First-principles data

[RS-DDH] Na3TeO3F3 (space group R3), at 3 GPa: computed minimum direct band gap = 7.077 eV
[v2-sregTM] ordered Cs0.5Rb0.5CaAs (space group P4mm, #99): computed minimum direct band gap = 1.733 eV
[GGA-PBEsol] Al2InNP2 (space group I-4m2, #119), -4.5% uniaxial strain along [001], other dimensions held: computed minimum direct band gap = 0.641 eV
[HSE06] AlNaPH (space group P6_3mc, #186), at 10 GPa: computed minimum direct band gap = 3.849 eV
[r²SCAN] ordered Mg0.5Cd0.5SnPAs (space group P1, #1), +1.5% uniaxial strain along [100]: computed minimum direct band gap = 0.850 eV
[LDA] LuTaO4 (space group I41/a): computed minimum direct band gap = 4.338 eV
[GW (G0W0@HSE06)] PdBaO3 (space group P6_3mc, #186), -2.4% uniaxial strain along [11-20]: computed minimum direct band gap = 4.088 eV
[DD-r2SCANH] BaHSCl (space group P6_3mc, #186): computed minimum direct band gap = 6.352 eV
[HSE06] VLiF6 (space group C2/m, #12), -1.2% uniaxial strain along [001]: computed minimum direct band gap = 4.948 eV
[LDA] YIn6GaN8 (space group P3m1): computed minimum direct band gap = 0.202 eV
[LDA] ZnHg2BeS4 (space group P3m1, #156): computed minimum direct band gap = 0.148 eV
[DD-r2SCANH] Sc2InAlN4 (space group P2/m): computed minimum direct band gap = 2.851 eV
[r²SCAN] ordered TlGaSTe0.5Se0.5 (space group Pm, #6) (remark: doubtful: it relaxed to a cell whose proportions differ from the given one's by over 8%): computed minimum direct band gap = 1.448 eV
[HSE06+D3(BJ)] Pt2HfSe5Te (space group P3m1, #156), -1.6% biaxial strain in the (0001) plane: computed minimum direct band gap = 1.327 eV
[HSE06] NaHSe (space group C2, #5): computed minimum direct band gap = 3.748 eV
[HSE06] ordered AlAs0.2Sb0.8 (space group R3m, #160), at 6 GPa: computed minimum direct band gap = 1.331 eV
[rev-vdW-DF2] Sc2SrS4 (space group I422, #97): computed minimum direct band gap = 1.631 eV
[M05-2X] MgPb7SSe7 (space group P3m1) (remark: doubtful: the cells may differ in a second way, such as a distortion that only some of them made, so their differences needn't come from the stated change): computed minimum direct band gap = 4.032 eV
[DD-RSH-CAM] KHF2 (space group R-3m): computed minimum direct band gap = 13.93 eV
[HSEsol] In2Al4P3As3 (space group P3m1): computed minimum direct band gap = 2.273 eV
[TPSS] GaBa2SbO6 (space group Fm-3m, #225): computed minimum direct band gap = 0.479 eV
[HSE06] TlLaK2I6 (space group R3, #146): computed minimum direct band gap = 4.058 eV
[HSE06] Cs2TeCl4I2 (space group I4/mmm): computed minimum direct band gap = 2.598 eV
[LDA] ordered Si0.5Ge0.5 (space group P6_3mc, #186): computed minimum direct band gap = 0.805 eV